Computed values

pseudo-hollandite Cr₅TlSe₈ / r²SCAN / energy gain of the lowest magnetic state found (collinear or noncollinear) over the trial's own order 0.0 meV per magnetic atom / energy gain of noncollinear order at fixed geometry 0.0 meV per magnetic atom / noncollinear (NCL) energy gain ΔE vs. the lowest collinear (CL) state 0.0 meV per magnetic atom / energy gain of noncoplanar order over the lowest coplanar or collinear state 0.0 meV per magnetic atom / energy of the FM state above the lowest magnetic order (collinear or noncollinear) 0.0 meV per magnetic atom / magnetization allowing for noncollinear spins 0.57 T
UCs₂O₄ (space group I4/mmm) / r²SCAN / shear modulus μ 24 GPa / elastic modulus (E) 63 GPa
MoCdNaF₆ (space group P-31c) / r²SCAN+U / enthalpy of formation -2.75 eV per atom
V₂AgTlO₆ (space group C2/c) / r²SCAN / ρ 5.45 g cm⁻³ / ΔE vs. competing phases -12 meV/atom / atomization energy per atom 5.13 eV per atom
VNiH3 (space group Cmcm) / r²SCAN / ρ 5.53 g cm⁻³ / ΔE vs. competing phases 57 meV/atom / atomization energy per atom 3.38 eV per atom / DOS at the Fermi level 0.38 per eV per atom
GaSc (space group P4/mmm) / r²SCAN / maximum atomic magnetic moment μ_max 0.24 μ_B / volume magnetization μ0M 0.00 T / abs(P(EF)) 0.0 % / energy gain of the FM state over the most stable alternative spin configuration -6 meV per magnetic atom
HgAgKTeSe (space group Cmc2₁) / G₀W₀@r²SCAN (with r²SCAN's spin-orbit coupling added) / theoretical lowest direct energy gap at the G0W0 level including spin–orbit interaction 1.87 eV / theoretical G₀W₀+SOC gap difference Eg(direct) − Eg(fundamental) 0.00 eV
CuTl₃F₆ (space group C2/m) / r²SCAN / ρ 7.67 g cm⁻³ / ΔE vs. competing phases 51 meV/atom / atomization energy per atom 3.44 eV per atom
Pt₂RhCe (space group P3₁21) / r²SCAN / net magnetic moment μ 0.00 Bohr magnetons per atom
CrOs₂Ge (space group Fm-3m) / r²SCAN / ρ 15.52 g cm⁻³ / ΔE vs. competing phases 5 meV/atom / atomization energy per atom 5.92 eV per atom / DOS at the Fermi level 0.05 per eV per atom
Li2FeO3 (space group C2/m) / r²SCAN+U / atomic volume 8.5 Å^3/atom
TlLiO₂ (space group Pmc2₁) / r²SCAN / enthalpy of formation -1.24 eV per atom
RbTl2Cr3Se6 (space group C2/m) / r²SCAN / maximum atomic magnetic moment μ_max 2.99 μ_B / volume magnetization μ0M 0.36 T / energy gain of the FM state over the most stable alternative spin configuration 3 meV per magnetic atom
VPt3 (space group P63/mmc), no spin / PBE / shear modulus μ 76 GPa / elastic modulus (E) 207 GPa
SnHgRb₂Te₄ (space group I-42m) / PBE / net magnetic moment μ 0.00 Bohr magnetons per atom
Th₄BiPbN₄ (space group P4/mmm) / PBEsol, harmonic / minimum PBEsol ω_opt at Γ (< 0 if imaginary) 27 cm-1 / highest Γ-point phonon frequency without LO-TO splitting (PBEsol) 550 cm-1 / PBEsol frequency of the softest cell-doubling mode (negative values denote imaginary modes) -26 cm-1 / largest imaginary phonon frequency from PBEsol (shown as negative, 0 if none) -26 cm-1 / ω_max (PBEsol phonons) 658 cm-1